CaGa2Te4 [P-42m, tetragonal] by AK13 => CBM effective mass 0.35 m₀
CsRbCd2P2 [P-3m1, trigonal] by r2SCAN => CBM effective mass 0.08 m₀
Ca4B2O6BrCl [P3m1, trigonal] by PBEsol => CBM effective mass 0.49 m₀
Cu2CdGeSSe3 [Cm, monoclinic] by r2SCAN => CBM effective mass 0.06 m₀
Ba3TiZr2O9 [P-3m1, trigonal] by HSE06 => CBM effective mass 0.60 m₀
MgZnSi2O6 [I222, orthorhombic] by TASK => CBM effective mass 0.55 m₀
Ag2CuGaF6 [C2/m] by LDA => CBM effective mass 0.82 m₀
NaZnSb (sodium zinc antimonide) [F-43m, cubic] by r2SCAN => CBM effective mass 0.04 m₀
ordered Ga0.2Al0.8N [Imm2, orthorhombic] by r2SCAN (remark: doubtful) => CBM effective mass 0.38 m₀
SnPtS2Se2 [C2/m, monoclinic] by r2SCAN+rVV10 (remark: doubtful) => CBM effective mass 0.47 m₀
In2Ti2O7 [C2/m, monoclinic] by r2SCAN (remark: doubtful) => CBM effective mass 0.88 m₀
Co2SbAsTe2 [P2_1, monoclinic] by r2SCAN+rVV10 => CBM effective mass 2.74 m₀